Relaxed structures from a DFT study of a Ge dangling bond (backed by three Si) near the interface of SiO2 on relaxed Si0.75Ge0.25(001)

They can include metastable forms and reference structures, such as a clean host or a free molecule. Learned potentials proposed many of the starting structures, and made any amorphous part.

A reaction's end (Ge24H5O73Si112, net moment 1 μB), relaxed in r2SCAN:
214
Lattice="10.9898 0 0 0 10.9898 0 0.0872 0.6446 30.3031" pbc="T T T"
O 10.66 5.219 0.106
O 10.921 0.382 0.31
O 5.316 9.12 0.418
O 3.515 10.927 0.398
Ge 6.607 1.222 0.548
Ge 1.762 7.369 0.563
Si 4.693 4.72 0.712
Si 6.578 6.268 0.743
Si 0.967 1.541 0.834
Si 9.869 10.205 0.792
Si 9.52 4.37 0.889
Si 2.735 0.393 1.808
Si 5.785 8.24 1.754
Si 5.586 2.916 1.942
Si 2.869 5.71 1.888
Si 0.096 8.507 1.936
Si 8.206 0.22 2.053
Si 10.831 2.972 2.193
Si 8.224 5.668 2.264
Si 4.207 7.107 3.238
Si 1.526 9.831 3.242
Si 4.14 1.615 3.27
Si 1.446 4.343 3.276
Si 9.674 7.169 3.342
Si 6.944 9.687 3.287
Si 9.529 1.56 3.489
Si 6.931 4.165 3.467
Ge 5.497 0.128 4.613
Si 2.854 8.464 4.641
Ge 0.063 0.145 4.677
Si 2.792 2.971 4.667
Ge 0.05 5.709 4.673
Ge 5.504 5.654 4.685
Si 8.322 8.458 4.745
Si 8.274 2.915 4.888
Ge 6.869 1.496 6.14
Ge 1.433 1.586 6.08
Si 4.128 4.3 6.101
Si 9.681 4.327 6.127
Ge 6.933 7.049 6.094
Ge 1.459 7.103 6.069
Si 4.155 9.791 6.081
Si 9.676 9.795 6.124
Si 5.528 8.444 7.45
Si 2.808 0.174 7.456
Si 5.496 2.93 7.473
Si 0.049 2.952 7.472
Si 2.791 5.682 7.463
Si 8.307 5.673 7.486
Si 0.05 8.438 7.481
Si 8.309 11.147 7.491
Si 4.139 1.566 8.829
Si 9.661 1.574 8.818
Si 1.432 4.299 8.817
Si 6.928 4.275 8.81
Si 4.155 7.073 8.801
Si 9.65 7.069 8.829
Si 1.445 9.792 8.826
Si 6.923 9.78 8.814
Si 8.313 2.936 10.185
Si 2.803 2.953 10.184
Ge 11.007 5.644 10.191
Ge 5.519 5.662 10.169
Si 2.816 8.43 10.194
Si 8.28 8.44 10.178
Ge 0.049 11.17 10.204
Ge 5.539 11.167 10.195
Ge 1.454 1.604 11.62
Ge 6.951 1.588 11.616
Si 4.147 4.294 11.578
Si 9.642 4.269 11.604
Ge 1.435 7.029 11.587
Ge 6.912 7.065 11.587
Si 4.171 9.782 11.584
Si 9.628 9.782 11.556
Si 8.28 5.653 12.94
Si 10.971 8.396 12.89
Si 0.044 2.967 13.01
Si 5.548 3.006 12.958
Si 2.785 5.607 12.984
Si 5.504 8.421 12.979
Si 2.859 11.176 12.95
Si 8.331 11.154 12.97
Si 1.377 9.78 14.14
Si 4.256 1.593 14.298
Si 9.659 1.591 14.332
Si 4.081 7.044 14.308
Si 9.655 6.982 14.284
Si 6.971 9.741 14.288
Si 1.441 4.269 14.432
Si 6.875 4.404 14.357
Si 8.285 3.016 15.628
Si 2.644 8.416 15.563
Si 8.341 8.375 15.647
Ge 0.077 11.137 15.636
Si 2.824 2.82 15.744
Ge 5.681 11.17 15.66
Ge 0.063 5.724 15.81
Ge 5.466 5.809 15.788
Ge 3.75 10.141 16.704
Si 2.011 0.814 16.845
Si 10.118 9.339 16.852
Si 7.114 1.578 17.008
Si 0.88 7.699 16.97
Si 4.199 4.23 17.072
Si 6.886 7.253 17.134
Ge 9.742 4.139 17.173
H 10.746 3.075 17.632
O 8.358 0.969 17.924
O 7.519 6.126 18.117
O 3.261 5.063 18.181
O 6.309 8.405 18.17
H 3.936 9.738 18.155
Si 5.464 2.621 18.266
O 9.728 9.765 18.406
O 1.843 0.661 18.511
O 1.112 7.59 18.622
O 4.34 1.495 18.686
Si 8.725 5.419 18.923
Si 8.836 10.936 19.078
O 0.85 5.098 19.301
Si 2.897 1.499 19.418
O 2.223 2.947 19.384
Si 2.345 4.522 19.405
O 9.748 6.586 19.434
Si 6.453 9.063 19.644
O 6.081 3.141 19.673
Si 0.359 6.599 19.658
O 7.473 10.308 19.687
O 9.715 0.704 20.226
O 8.069 4.738 20.248
O 5.001 9.586 20.175
Si 6.61 4.222 20.729
O 6.986 7.979 20.742
O 2.953 4.91 20.842
O 5.523 5.416 20.809
O 3.142 1.061 20.943
O 3.768 7.38 20.86
O 0.747 6.896 21.192
Si 4.096 5.889 21.384
Si 4.183 8.852 21.377
Si 10.268 11.305 21.704
O 2.866 9.649 21.842
O 9.964 9.729 21.873
O 0.864 0.491 21.967
O 6.749 3.476 22.143
Si 2.446 11.196 22.118
Si 6.736 8.014 22.347
O 5.258 8.655 22.599
Si 0.42 6.616 22.745
O 9.462 1.148 22.826
O 6.875 6.518 22.92
O 4.044 5.84 22.994
O 10.911 5.121 23.133
O 10.104 7.472 23.116
O 7.824 8.912 23.113
Si 9.433 8.916 23.153
O 3.008 0.584 23.584
O 1.738 6.953 23.633
O 4.984 2.253 23.737
Si 6.338 3.11 23.655
Si 9.053 1.834 24.232
Si 3.099 6.3 24.226
O 7.493 2.186 24.263
O 9.927 3.157 24.436
Si 7.05 5.868 24.391
O 6.187 4.5 24.484
Si 10.043 4.751 24.456
O 9.875 9.534 24.542
Si 3.955 1.382 24.626
O 8.597 5.468 24.557
O 2.812 5.006 25.133
O 3.889 7.393 25.122
O 9.293 0.88 25.504
O 3.026 2.412 25.452
O 6.504 6.962 25.471
O 4.725 11.433 25.714
O 10.844 5.202 25.78
Si 10.028 10.478 25.803
O 0.624 10.704 25.995
Si 3.165 3.839 26.178
Si 5.131 7.524 26.152
O 5.204 9.052 26.676
O 4.622 4.016 26.863
Si 4.492 10.479 27.023
O 9.398 9.782 27.123
O 2.897 10.349 27.2
O 2.169 3.897 27.423
Si 10.593 5.178 27.37
Si 1.41 10.893 27.392
O 4.87 6.569 27.452
O 9.097 5.703 27.718
O 1.306 1.451 27.788
O 10.72 3.663 27.977
Si 5.17 5.045 27.974
O 0.692 6.199 28.021
O 6.742 4.718 28.086
Si 1.173 2.97 28.269
O 5.059 11.077 28.441
O 0.636 10.009 28.507
Si 10.067 9.527 28.572
H 3.983 7.538 28.676
Si 7.963 5.458 28.838
O 10.099 7.991 29.026
O 3.64 8.27 29.217
O 4.469 4.946 29.429
Si 0.344 6.989 29.406
O 7.353 6.824 29.512
H 7.402 2.396 29.615
H 4.401 8.648 29.688
O 9.25 10.349 29.695
O 1.568 3.028 29.828
O 8.56 4.502 30.019
Si 5.075 11.238 30.081

A reaction's end (Ge24H5O73Si112, net moment 1 μB), relaxed in r2SCAN:
214
Lattice="10.9898 0 0 0 10.9898 0 0.0872 0.6446 30.3031" pbc="T T T"
O 10.357 5.382 0.028
O 10.847 0.407 0.298
Si 6.508 6.263 0.311
O 3.427 0.012 0.403
Ge 1.573 7.192 0.42
Ge 6.538 1.206 0.549
Si 4.638 4.708 0.591
O 5.274 9.263 0.784
Si 9.825 10.195 0.778
Si 0.894 1.556 0.86
Si 9.386 4.385 0.866
Si 2.671 0.414 1.835
Si 2.816 5.679 1.822
Si 5.536 2.952 1.895
Si 0.072 8.502 1.883
Si 8.15 0.218 2.042
Si 8.018 5.804 2.091
Si 5.689 8.343 2.067
Si 10.771 3.044 2.181
Si 9.593 7.175 3.248
Si 1.477 9.828 3.231
Si 4.099 1.659 3.259
Si 1.405 4.368 3.272
Si 4.068 7.097 3.263
Si 6.842 4.264 3.394
Si 6.936 9.778 3.43
Si 9.467 1.598 3.453
Ge 10.995 0.171 4.647
Ge 10.964 5.74 4.633
Ge 5.448 0.216 4.664
Si 2.754 3 4.668
Ge 5.415 5.68 4.686
Si 2.765 8.483 4.671
Si 8.206 2.992 4.819
Si 8.324 8.47 4.76
Ge 1.391 1.598 6.061
Ge 6.831 1.589 6.144
Si 4.072 4.326 6.119
Si 9.627 4.35 6.101
Ge 1.367 7.127 6.077
Ge 6.888 7.068 6.076
Si 4.107 9.817 6.079
Si 9.654 9.821 6.133
Si 5.492 8.469 7.441
Si 2.762 0.194 7.458
Si 8.266 0.2 7.47
Si 5.452 2.977 7.499
Si 10.992 2.971 7.451
Si 2.726 5.71 7.463
Si 8.259 5.691 7.478
Si 10.992 8.469 7.51
Si 4.099 1.586 8.833
Si 9.625 1.594 8.812
Si 1.382 4.314 8.814
Si 6.891 4.305 8.827
Si 4.114 7.096 8.793
Si 9.598 7.088 8.833
Si 1.412 9.813 8.841
Si 6.886 9.812 8.803
Si 2.763 2.973 10.186
Si 8.28 2.951 10.189
Ge 5.477 5.689 10.175
Ge 10.963 5.661 10.195
Si 2.788 8.45 10.201
Si 8.236 8.465 10.18
Ge 5.504 11.187 10.199
Ge 11.001 11.191 10.208
Ge 1.423 1.617 11.624
Ge 6.922 1.6 11.624
Si 4.117 4.308 11.584
Si 9.611 4.277 11.613
Ge 1.41 7.038 11.589
Ge 6.876 7.084 11.591
Si 4.145 9.796 11.594
Si 9.597 9.794 11.561
Si 8.242 5.658 12.942
Si 10.947 8.406 12.893
Si 5.521 3.019 12.97
Si 11.01 2.977 13.02
Si 2.761 5.618 12.997
Si 5.475 8.43 12.989
Si 2.832 11.193 12.956
Si 8.303 11.162 12.982
Si 1.359 9.79 14.144
Si 4.231 1.605 14.313
Si 9.639 1.597 14.342
Si 4.067 7.048 14.328
Si 9.633 6.977 14.276
Si 6.945 9.738 14.296
Si 1.427 4.269 14.445
Si 6.851 4.41 14.38
Si 8.271 3.019 15.647
Si 2.629 8.425 15.567
Si 8.317 8.357 15.641
Ge 0.062 11.143 15.645
Ge 5.654 11.168 15.663
Si 2.814 2.834 15.778
Ge 11.028 5.717 15.807
Ge 5.444 5.813 15.828
Ge 3.73 10.144 16.726
Si 10.104 9.317 16.819
Si 1.993 0.823 16.864
Si 7.1 1.558 17.005
Si 0.862 7.687 16.953
Si 4.192 4.234 17.134
Ge 9.741 4.133 17.196
Si 6.901 7.229 17.17
H 10.764 3.075 17.631
O 8.344 0.92 17.902
O 7.531 6.094 18.151
O 6.356 8.389 18.212
H 3.937 9.736 18.176
Si 5.475 2.603 18.291
O 3.265 5.037 18.274
O 9.701 9.7 18.378
O 1.821 0.683 18.529
O 1.09 7.585 18.601
O 4.314 1.51 18.692
Si 8.737 5.394 18.97
Si 8.853 10.899 19.053
Si 2.884 1.497 19.448
O 0.87 5.13 19.428
O 2.202 2.942 19.491
Si 2.351 4.519 19.512
O 9.746 6.57 19.485
O 6.149 3.045 19.701
Si 0.359 6.642 19.695
Si 6.509 9.032 19.692
O 7.511 10.294 19.73
O 9.812 0.661 20.138
O 5.053 9.529 20.228
O 8.097 4.68 20.29
Si 6.646 4.132 20.77
O 5.555 5.323 20.797
O 7.061 7.944 20.779
O 3.175 1.006 20.948
O 2.97 4.894 20.95
O 3.859 7.317 20.979
O 0.746 7.088 21.194
Si 4.179 5.812 21.465
Si 4.27 8.802 21.454
Si 10.322 11.256 21.627
O 9.916 9.708 21.827
O 2.951 9.599 21.905
O 0.913 11.369 21.965
Si 2.505 11.142 22.136
O 6.721 3.392 22.194
Si 6.82 7.933 22.386
O 9.519 1.15 22.697
O 5.367 8.628 22.66
Si 0.611 6.798 22.774
O 6.883 6.417 22.925
O 11.054 5.318 23.114
O 4.215 5.705 23.079
O 7.946 8.728 23.2
Si 9.523 9.006 23.223
O 10.488 7.755 23.41
O 2.013 7.026 23.539
O 3.075 0.567 23.59
Si 6.427 3.021 23.738
O 9.564 3.42 23.845
O 5.005 2.301 23.946
Si 9.096 1.914 24.043
O 7.495 1.909 24.212
Si 10.073 4.851 24.312
Si 3.236 6.25 24.253
Si 7.201 5.879 24.426
O 9.771 9.92 24.497
O 6.559 4.399 24.593
O 8.803 5.816 24.566
Si 3.932 1.364 24.709
O 2.73 4.988 25.109
O 4.005 7.282 25.222
O 9.732 1.308 25.402
O 2.912 2.38 25.441
O 6.603 6.94 25.496
O 10.877 4.75 25.703
Si 10.159 10.786 25.762
O 4.603 11.39 25.851
O 0.77 10.729 26.008
Si 3.099 3.816 26.143
Si 5.25 7.438 26.25
O 4.585 3.998 26.744
O 5.296 8.985 26.74
O 9.423 10.187 27.078
Si 4.515 10.358 27.121
Si 10.551 4.785 27.277
O 2.932 10.032 27.344
O 2.179 3.873 27.449
Si 1.522 10.804 27.436
O 9 5.153 27.528
O 5.055 6.467 27.528
O 1.68 1.339 27.886
O 10.781 3.314 27.948
O 0.493 5.943 27.942
Si 5.139 4.902 27.963
O 6.632 4.31 28.169
Si 1.302 2.841 28.308
Si 10.031 9.603 28.461
O 0.621 10.018 28.525
O 10.029 7.998 28.578
O 5.032 10.935 28.563
Si 7.953 5.025 28.745
Si 0.124 6.928 29.177
H 2.787 9.111 29.172
O 7.497 6.475 29.272
O 4.333 4.794 29.368
H 7.352 2.278 29.595
O 9.233 10.257 29.698
O 1.589 3.014 29.876
O 8.612 4.227 30.01
H 6.117 8.195 30.082
O 3.02 8.792 30.051
Si 5 11.206 30.196

A reaction's end (Ge24H5O73Si112, net moment 1 μB), relaxed in HSE06:
214
Lattice="10.9898 0 0 0 10.9898 0 0.0872 0.6446 30.3031" pbc="T T T"
O 10.571 5.262 0.162
O 10.897 0.365 0.346
O 5.264 9.1 0.423
O 3.502 10.927 0.428
Ge 6.59 1.222 0.58
Ge 1.706 7.353 0.612
Si 4.662 4.726 0.719
Si 6.555 6.253 0.767
Si 9.846 10.191 0.825
Si 0.943 1.528 0.851
Si 9.476 4.364 0.944
Si 2.709 0.387 1.832
Si 5.757 8.229 1.759
Si 2.841 5.7 1.913
Si 5.55 2.919 1.959
Si 0.053 8.496 1.98
Si 8.184 0.214 2.078
Si 10.818 2.968 2.212
Si 8.178 5.659 2.311
Si 4.181 7.104 3.249
Si 4.111 1.616 3.289
Si 1.426 4.336 3.3
Si 6.916 9.678 3.298
Si 1.502 9.823 3.261
Si 9.632 7.163 3.376
Si 9.509 1.559 3.506
Si 6.89 4.151 3.497
Ge 5.472 0.124 4.621
Ge 0.04 0.141 4.693
Si 2.769 2.968 4.69
Ge 0.022 5.704 4.689
Ge 5.471 5.652 4.703
Si 2.833 8.461 4.655
Si 8.286 8.456 4.769
Si 8.25 2.91 4.904
Ge 1.408 1.583 6.098
Si 4.1 4.299 6.122
Si 9.655 4.324 6.142
Ge 6.902 7.045 6.113
Ge 1.435 7.101 6.081
Si 4.13 9.79 6.094
Si 9.649 9.794 6.138
Ge 6.844 1.489 6.153
Si 2.787 0.173 7.468
Si 5.474 2.93 7.484
Si 0.024 2.952 7.486
Si 2.767 5.682 7.479
Si 8.284 5.672 7.499
Si 0.026 8.439 7.492
Si 5.501 8.446 7.464
Si 8.287 11.145 7.505
Si 4.118 1.568 8.837
Si 9.638 1.576 8.827
Si 1.409 4.299 8.827
Si 6.907 4.274 8.819
Si 4.13 7.076 8.812
Si 9.628 7.07 8.837
Si 1.424 9.792 8.834
Si 6.902 9.779 8.823
Si 8.294 2.939 10.191
Si 2.785 2.957 10.19
Ge 10.987 5.648 10.199
Ge 5.499 5.666 10.174
Si 2.795 8.435 10.202
Si 8.26 8.442 10.185
Ge 0.031 11.174 10.209
Ge 5.52 11.171 10.202
Ge 1.437 1.607 11.627
Ge 6.932 1.593 11.62
Si 4.129 4.298 11.582
Si 9.623 4.273 11.608
Ge 1.418 7.033 11.594
Ge 6.892 7.069 11.593
Si 4.152 9.787 11.589
Si 9.61 9.785 11.559
Si 8.264 5.657 12.942
Si 10.953 8.404 12.892
Si 5.532 3.014 12.959
Si 11.018 2.977 13.011
Si 2.772 5.613 12.987
Si 5.484 8.428 12.983
Si 2.845 11.181 12.956
Si 8.316 11.159 12.969
Si 1.362 9.786 14.14
Si 4.241 1.603 14.298
Si 9.642 1.599 14.325
Si 9.638 6.99 14.28
Si 4.064 7.053 14.313
Si 6.956 9.748 14.284
Si 1.427 4.279 14.429
Si 6.86 4.408 14.356
Si 8.275 3.023 15.623
Si 2.625 8.425 15.563
Si 8.328 8.385 15.638
Ge 0.067 11.15 15.625
Si 2.814 2.836 15.737
Ge 5.671 11.183 15.654
Ge 0.046 5.735 15.801
Ge 5.458 5.818 15.787
Ge 3.736 10.155 16.694
Si 2.003 0.833 16.829
Si 10.107 9.353 16.838
Si 7.105 1.591 17.005
Si 0.858 7.707 16.966
Si 4.189 4.24 17.07
Si 6.887 7.257 17.131
Ge 9.742 4.14 17.165
H 10.751 3.075 17.616
O 8.341 0.986 17.93
O 7.54 6.133 18.099
H 3.924 9.752 18.147
O 3.268 5.068 18.19
O 6.31 8.4 18.172
Si 5.452 2.631 18.257
O 9.714 9.783 18.386
O 1.83 0.696 18.493
O 4.326 1.501 18.649
O 1.08 7.592 18.616
Si 8.723 5.41 18.921
Si 8.828 10.947 19.071
O 0.862 5.107 19.313
Si 2.896 1.512 19.401
O 2.239 2.964 19.403
Si 2.357 4.538 19.42
O 9.743 6.561 19.46
Si 6.454 9.065 19.641
O 6.04 3.142 19.677
Si 0.353 6.6 19.667
O 7.47 10.312 19.677
O 9.71 0.705 20.22
O 8.049 4.713 20.225
O 5.002 9.582 20.168
Si 6.6 4.205 20.733
O 6.992 7.993 20.742
O 5.525 5.404 20.848
O 3.161 1.06 20.916
O 2.959 4.934 20.854
O 3.792 7.389 20.902
O 0.748 6.915 21.196
Si 4.106 5.894 21.418
Si 4.205 8.868 21.39
Si 10.286 11.328 21.693
O 0.884 0.512 21.934
O 2.895 9.672 21.86
O 9.99 9.759 21.893
O 6.761 3.448 22.139
Si 2.463 11.219 22.102
Si 6.755 8.035 22.346
O 5.288 8.693 22.603
O 9.5 1.181 22.818
Si 0.453 6.661 22.758
O 6.887 6.54 22.915
O 4.043 5.84 23.026
O 10.148 7.52 23.142
O 7.849 8.928 23.105
O 10.955 5.174 23.168
Si 9.453 8.948 23.167
O 3.007 0.638 23.566
O 1.773 7.01 23.634
Si 6.377 3.108 23.663
O 5.028 2.248 23.771
Si 9.098 1.866 24.222
O 7.531 2.179 24.268
Si 3.114 6.342 24.254
O 9.938 3.207 24.398
Si 7.074 5.897 24.386
O 6.244 4.507 24.475
Si 10.061 4.795 24.468
Si 3.94 1.425 24.624
O 8.626 5.525 24.55
O 9.86 9.572 24.563
O 3.918 7.426 25.142
O 2.793 5.072 25.18
O 3.023 2.484 25.413
O 6.527 6.997 25.45
O 9.394 0.94 25.502
O 4.63 11.454 25.748
O 10.829 5.199 25.823
Si 10.062 10.511 25.815
O 0.67 10.664 26.014
Si 3.16 3.883 26.192
Si 5.165 7.534 26.176
O 5.231 9.076 26.687
O 4.609 4.045 26.882
Si 4.5 10.482 27.042
O 9.409 9.855 27.14
O 2.91 10.226 27.311
O 2.162 3.888 27.435
Si 10.575 5.124 27.408
O 4.947 6.575 27.448
Si 1.431 10.862 27.419
O 1.393 1.425 27.779
O 9.079 5.628 27.769
O 10.722 3.593 27.967
Si 5.162 5.071 28
O 0.664 6.132 28.09
O 6.718 4.674 28.154
Si 1.187 2.938 28.271
O 0.634 10.013 28.538
O 5.039 11.082 28.467
H 3.131 8.766 28.612
Si 10.06 9.538 28.583
Si 7.944 5.407 28.891
O 10.091 7.99 28.971
O 3.501 8.208 29.309
O 4.445 4.951 29.446
Si 0.295 6.974 29.433
H 7.372 2.378 29.631
O 7.363 6.785 29.558
H 4.21 8.726 29.723
O 9.245 10.327 29.724
O 1.546 2.991 29.834
O 8.537 4.457 30.078
Si 5.061 11.237 30.115

A reaction's end (Ge24H5O73Si112, net moment 1 μB), relaxed in HSE06:
214
Lattice="10.9898 0 0 0 10.9898 0 0.0872 0.6446 30.3031" pbc="T T T"
H 3.024 9.117 0.057
O 5.875 9.316 0.098
O 10.61 5.286 0.198
O 10.971 0.34 0.362
Ge 6.678 1.336 0.539
O 3.709 10.8 0.465
Ge 1.708 7.255 0.572
Si 1.021 1.512 0.826
Si 4.666 4.745 0.765
Si 6.494 6.333 0.789
Si 9.881 10.197 0.822
Si 9.481 4.394 0.945
Si 5.765 8.464 1.508
Si 2.839 0.381 1.793
H 4.327 8.6 1.935
Si 5.619 2.957 1.968
Si 2.845 5.658 1.963
Si 0.132 8.51 1.957
Si 8.198 0.217 2.065
Si 10.84 2.943 2.185
Si 8.178 5.715 2.29
Si 1.595 9.824 3.242
Si 4.187 1.62 3.281
Si 1.426 4.296 3.317
Si 9.703 7.156 3.349
Si 6.919 9.659 3.264
Si 9.549 1.529 3.49
Si 6.96 4.165 3.507
Si 4.135 6.906 3.468
Ge 5.517 0.107 4.619
Ge 0.09 0.118 4.674
Si 2.808 2.942 4.685
Ge 0.047 5.685 4.699
Si 2.858 8.443 4.7
Si 8.327 8.456 4.721
Ge 5.536 5.552 4.815
Si 8.305 2.888 4.897
Ge 6.879 1.479 6.149
Ge 1.445 1.559 6.094
Ge 6.96 7.046 6.111
Ge 1.445 7.082 6.106
Si 4.172 9.784 6.105
Si 9.68 9.775 6.12
Si 4.115 4.229 6.18
Si 9.684 4.307 6.152
Si 0.06 2.934 7.485
Si 5.505 2.879 7.521
Si 2.792 5.663 7.492
Si 8.313 5.658 7.508
Si 0.034 8.423 7.503
Si 5.544 8.433 7.465
Si 2.815 11.144 7.477
Si 8.323 11.132 7.496
Si 9.668 1.561 8.825
Si 1.435 4.279 8.838
Si 6.93 4.259 8.825
Si 4.163 7.063 8.811
Si 1.443 9.775 8.836
Si 6.937 9.768 8.825
Si 4.141 1.531 8.866
Si 9.648 7.051 8.853
Si 2.808 2.938 10.201
Si 8.319 2.924 10.191
Ge 11.009 5.629 10.207
Ge 5.521 5.651 10.181
Si 2.818 8.418 10.2
Si 8.28 8.427 10.194
Ge 5.548 11.141 10.218
Ge 0.052 11.158 10.213
Ge 1.452 1.593 11.634
Ge 6.953 1.58 11.622
Si 4.147 4.286 11.588
Si 9.639 4.258 11.614
Ge 1.438 7.019 11.595
Ge 6.907 7.058 11.601
Si 4.168 9.766 11.598
Si 9.629 9.772 11.564
Si 8.279 5.644 12.946
Si 10.97 8.388 12.894
Si 0.041 2.963 13.018
Si 5.55 3.001 12.96
Si 2.785 5.6 12.991
Si 5.497 8.412 12.993
Si 8.332 11.146 12.972
Si 2.859 11.165 12.959
Si 1.374 9.772 14.143
Si 4.252 1.594 14.295
Si 9.651 1.588 14.331
Si 4.072 7.04 14.318
Si 9.65 6.979 14.285
Si 6.967 9.74 14.286
Si 1.436 4.27 14.432
Si 6.873 4.397 14.358
Si 8.283 3.013 15.628
Si 2.633 8.413 15.569
Si 8.334 8.375 15.641
Ge 0.073 11.136 15.624
Si 2.824 2.827 15.734
Ge 5.676 11.175 15.652
Ge 0.056 5.724 15.81
Ge 5.465 5.803 15.785
Ge 3.743 10.148 16.692
Si 2.009 0.825 16.821
Si 10.11 9.343 16.843
Si 7.098 1.586 17.005
Si 0.864 7.7 16.974
Si 4.19 4.236 17.071
Si 6.883 7.248 17.127
Ge 9.748 4.129 17.172
H 10.754 3.063 17.626
O 8.327 0.966 17.923
O 7.54 6.12 18.086
H 3.929 9.754 18.147
O 3.262 5.075 18.178
O 6.293 8.379 18.172
Si 5.449 2.631 18.263
O 9.71 9.774 18.388
O 1.83 0.691 18.482
O 1.083 7.593 18.625
O 4.327 1.498 18.655
Si 8.722 5.409 18.917
Si 8.809 10.929 19.069
O 0.856 5.109 19.305
Si 2.888 1.514 19.391
O 2.234 2.968 19.37
Si 2.352 4.542 19.408
O 9.739 6.567 19.446
Si 6.427 9.048 19.641
O 6.039 3.151 19.679
Si 0.347 6.6 19.669
O 7.454 10.285 19.669
O 9.675 0.7 20.218
O 8.04 4.729 20.225
O 4.976 9.58 20.154
Si 6.593 4.218 20.735
O 2.952 4.928 20.844
O 6.945 7.978 20.754
O 3.132 1.071 20.909
O 5.51 5.408 20.859
O 3.766 7.391 20.891
O 0.725 6.902 21.202
Si 4.084 5.9 21.419
Si 4.166 8.876 21.377
Si 10.248 11.324 21.691
O 2.852 9.68 21.833
O 0.844 0.522 21.914
O 9.961 9.754 21.892
O 6.777 3.468 22.14
Si 2.422 11.227 22.086
Si 6.701 8.043 22.358
O 5.238 8.714 22.6
O 9.453 1.167 22.817
Si 0.406 6.654 22.762
O 4.003 5.864 23.025
O 6.81 6.561 22.96
O 10.097 7.514 23.128
O 7.805 8.939 23.094
O 10.894 5.169 23.166
Si 9.408 8.945 23.161
O 2.952 0.653 23.549
Si 6.338 3.104 23.644
O 1.72 7.003 23.646
O 4.971 2.269 23.686
Si 9.032 1.848 24.217
O 7.46 2.141 24.26
Si 3.07 6.346 24.259
O 9.845 3.207 24.38
Si 7.003 5.893 24.419
O 6.198 4.488 24.48
Si 9.989 4.791 24.459
Si 3.928 1.426 24.579
O 8.564 5.54 24.561
O 9.8 9.556 24.565
O 2.756 5.054 25.156
O 3.86 7.423 25.166
O 3.049 2.471 25.43
O 9.345 0.932 25.499
O 6.445 6.954 25.515
O 4.67 11.436 25.638
O 10.764 5.172 25.815
Si 10.019 10.503 25.81
O 0.626 10.65 25.985
Si 3.127 3.884 26.188
Si 5.091 7.553 26.219
O 5.201 9.101 26.684
O 4.547 4.106 26.922
Si 4.487 10.53 26.98
O 9.378 9.846 27.143
O 2.903 10.341 27.225
O 2.081 3.872 27.388
Si 10.505 5.122 27.396
Si 1.405 10.86 27.382
O 4.836 6.643 27.529
O 1.263 1.418 27.763
O 9.023 5.672 27.758
O 10.651 3.607 27.995
Si 5.092 5.129 28.044
O 0.615 6.119 28.059
Si 1.12 2.932 28.247
O 6.655 4.747 28.185
O 5.05 11.263 28.33
O 0.635 9.983 28.502
Si 10.059 9.537 28.572
Si 7.897 5.482 28.897
O 10.072 7.99 28.988
Si 0.276 6.962 29.397
O 4.396 4.984 29.5
O 7.312 6.847 29.581
H 7.571 2.514 29.673
O 9.28 10.344 29.725
O 1.555 2.988 29.796
Si 5.246 11.344 29.956
O 8.538 4.542 30.064
O 3.085 8.839 30.087
